We ran DFT (LDA) on the tetragonal intermetallic RhPt$_{4}$(110) surface [I4/m] (film 13.1 angstroms in thickness) and found that its work function is 5.52 eV.
When the tetragonal ScCuOS(100) surface [P4/nmm] (film 14.4 angstroms in thickness) is calculated with hybrid DFT (HSE06) (remark: doubtful: the cells may differ in a second way, such as a distortion that only some of them made, so their differences needn't come from the stated change), the specific surface energy is 0.57 J/m^2.